Calculated properties

Q: What does r2SCAN give for ordered Mg1.5Zn3.5Au2 (C2/m)?
A: The density of states at the Fermi energy is 0.23 per eV per atom.

Q: What does r²SCAN+U give for MnSb3P4O16 (Pm)?
A: The density of states at the Fermi energy is 0.15 per eV per atom.